Computed values

Calculations on Sr6Mg2Sb2Te5 (R-3m) with r²SCAN+rVV10 yield a shear modulus of 23 GPa and a Young's modulus (Y) of 57 GPa.
With DFT (r2SCAN), we obtain for Zn<sub>2</sub>Sn<sub>5</sub>P<sub>8</sub> (P-42m, #111) a shear modulus of 37 GPa and a Young's modulus (Y) of 90 GPa.
With r²SCAN+D4, we obtain for B<sub>2</sub>TeO<sub>6</sub> (P-1, #2) a shear modulus of 40 GPa and a Young's modulus (Y) of 95 GPa.
With DFT (r2SCAN), we obtain for NiPt2Si3 (P212121) a shear modulus of 82 GPa and a Young's modulus (Y) of 214 GPa.
Calculations on MgHgIn<sub>4</sub>Se<sub>8</sub> (F-43m, #216) with r²SCAN+rVV10 yield a shear modulus of 19 GPa and a Young's modulus (Y) of 52 GPa.
Calculations on TiTaReAu (P4/nmm, #129) with DFT (r2SCAN) yield a shear modulus of 102 GPa and a Young's modulus (Y) of 266 GPa.
Calculations on Zn2Be4SeS5 (P1) with r²SCAN+rVV10 yield a shear modulus of 54 GPa and a Young's modulus (Y) of 134 GPa.
With DFT (r2SCAN), we obtain for CaTh<sub>4</sub>(AsO<sub>4</sub>)<sub>6</sub> (I-4m2, #119) a shear modulus of 37 GPa and a Young's modulus (Y) of 101 GPa.
With DFT (r2SCAN), we obtain for Mg2RuRh (I4/mmm) a shear modulus of 42 GPa and a Young's modulus (Y) of 114 GPa.
Calculations on Ta<sub>2</sub>V<sub>4</sub>O<sub>13</sub> (C2/m, #12) with DFT (r2SCAN) yield a shear modulus of 64 GPa and a Young's modulus (Y) of 169 GPa.
Calculations on Ce<sub>2</sub>ZrN<sub>3</sub> (P-3m1, #164) with DFT (r2SCAN) yield a shear modulus of 109 GPa and a Young's modulus (Y) of 268 GPa.
Calculations on Zr<sub>2</sub>GeSiTe<sub>2</sub> (P-4m2, #115) with DFT (PBEsol) yield a shear modulus of 50 GPa and a Young's modulus (Y) of 121 GPa.